Simulation summary

## Pd (111)–1L-ZrS3 interface
r²SCAN+rVV10 with HSE06 band edges results
remark: the sheet didn't stay whole; this method failed a lab check: a barrier's change between two contacts, against spectra
electron Schottky barrier: 0.549 eV
hole Schottky barrier: 1.48 eV

## P6_3mc CdSe (10-10)/P-3m1 SrMg2Bi2 (0001) interface
r²SCAN+rVV10 with HSE06 band edges results
valence band offset of CdSe with respect to SrMg2Bi2: -1.41 eV
conduction band offset of CdSe with respect to SrMg2Bi2: -0.517 eV

## Im-3m Na(110) on C2/c Nb2O5(100), fit 2
r²SCAN+rVV10 results
remark: this method failed a lab check: work of separation
work per unit area to separate the interface into two free surfaces: 1.30 J/m2

## Pm-3m ErMg (111)/P4_2/mnm TiO2 (101) interface, coincidence cell 2
r²SCAN+rVV10 results
shortest film–substrate distance: 2.03 angstrom
interface dipole Δ: -1.12 eV